| Compound | Case | Method | Aluminum-27 nuclear quadrupole coupling eQV_zz/h [MHz] | Atomic spin population (Voronoi partitioning) [electrons] |
|---|---|---|---|---|
| AlN | titanium–oxygen complex (Ti_Al–O_N), charge 0, spin 1, about Cs symmetry, nucleus: Al with 4 N at 1.85 to 1.92 Å, 2.98 Å from the atom with the most spin, mean of 2 alike | r²SCAN on HSE06 geometries | 1.76 | 0.014 |